First-principles data

* non-crystalline In–Ga–Zn oxide with [In]:[Ga]:[Zn] = 1:2:1, Ga atom (neighbours O at 1.85, 1.85 and 1.86 Å; nearest metal Zn at 3.06 Å; 1.83 Å from the defect) with the most spin in its sphere at an O vacancy (charge +1; the missing O was bonded to 1 In, 2 Ga and 1 Zn; nearest metals Ga at 1.8 Å, In at 2.4 Å, Ga at 2.4 Å, Zn at 2.4 Å and Ga at 3.5 Å): LAK on r²SCAN geometries (remark: not checked against measurements; a learned potential made the glass; the isotropic part lacks core polarization; this form is never the stable one in HSE06) ⁶⁹Ga isotropic hyperfine coupling constant 2160 MHz, ⁶⁹Ga hyperfine tensor principal component with the smallest absolute value 2084 MHz, ⁶⁹Ga hyperfine principal value (intermediate in magnitude) 2085 MHz, largest-magnitude ⁶⁹Ga A-tensor principal component 2311 MHz
* amorphous In-Ga mixed oxide with a molar In-to-Ga ratio of 1:2, Ga atom (neighbours O at 1.80, 1.86 and 1.89 Å; nearest metal Ga at 2.92 Å; 1.84 Å from the defect) with the most spin in its sphere at an O vacancy (charge +1; the missing O was bonded to 1 In and 3 Ga; nearest metals Ga at 1.8 Å, Ga at 1.8 Å, Ga at 2.3 Å, In at 2.8 Å and Ga at 3.1 Å): HSE06 on r²SCAN geometries (remark: not checked against measurements; a learned potential made the glass; this method's Ga and In couplings were 30 to 70% too small in two measured radicals; the isotropic part lacks core polarization; this form is never the stable one in HSE06) ⁶⁹Ga isotropic hyperfine coupling constant 2160 MHz, ⁶⁹Ga hyperfine tensor principal component with the smallest absolute value 2084 MHz, ⁶⁹Ga hyperfine principal value (intermediate in magnitude) 2086 MHz, largest-magnitude ⁶⁹Ga A-tensor principal component 2308 MHz
* amorphous Ga-Zn mixed oxide with a molar Ga-to-Zn ratio of 1:5, Ga atom (neighbours O at 1.84, 1.84 and 1.85 Å; H at 1.73 Å; nearest metal Zn at 2.78 Å; 1.73 Å from the defect) at an O vacancy holding one H (charge 0; as H on metal; the missing O was bonded to 2 Ga and 1 Zn; nearest metals Ga at 1.9 Å, Ga at 2.0 Å, Ga at 2.5 Å, Zn at 2.5 Å and Zn at 3.1 Å): LAK on r²SCAN geometries (remark: not checked against measurements; a learned potential made the glass; the isotropic part lacks core polarization; this form is never the stable one in HSE06) ⁶⁹Ga isotropic hyperfine coupling constant 33.5 MHz, ⁶⁹Ga hyperfine tensor principal component with the smallest absolute value 30.0 MHz, ⁶⁹Ga hyperfine principal value (intermediate in magnitude) 31.0 MHz, largest-magnitude ⁶⁹Ga A-tensor principal component 39.6 MHz
* amorphous Ga-Zn oxide (Ga:Zn = 2:1), Ga atom (neighbours O at 1.87, 1.91 and 1.95 Å; nearest metal Ga at 3.17 Å; 1.51 Å from the defect) with the most spin in its sphere at an O vacancy (charge +1; the missing O was bonded to 2 Ga and 1 Zn; nearest metals Ga at 1.5 Å, Zn at 2.3 Å, Ga at 2.4 Å, Ga at 3.0 Å and Ga at 3.1 Å): DFT (r2SCAN) (remark: not checked against measurements; a learned potential made the glass; this method's Ga and In couplings were 30 to 70% too small in two measured radicals; the isotropic part lacks core polarization; this form is never the stable one in HSE06) ⁶⁹Ga isotropic hyperfine coupling constant 3135 MHz, ⁶⁹Ga hyperfine tensor principal component with the smallest absolute value 3065 MHz, ⁶⁹Ga hyperfine principal value (intermediate in magnitude) 3066 MHz, largest-magnitude ⁶⁹Ga A-tensor principal component 3275 MHz